DFT results

barium gold fluoride (BaAu2F8) (I-4, No. 82) by DFT-r2SCAN -> mean on-site interatomic force constant (IFC) for Ba 86 N/m, mean on-site interatomic force constant (IFC) for Au 588 N/m, mean on-site interatomic force constant (IFC) for F 146 N/m
Bi2SmO4Cl (P4/mmm, No. 123), hole carriers by DFT-HSE06 -> thermoelectric power at room temperature and a carrier density of 1e+18 cm⁻³ 569 μV K⁻¹, thermoelectric power at room temperature and a carrier density of 1e+19 cm⁻³ 372 μV K⁻¹, thermoelectric power at room temperature and a carrier density of 1e+20 cm⁻³ 186 μV K⁻¹, thermoelectric power at room temperature and a carrier density of 1e+21 cm⁻³ 63 μV K⁻¹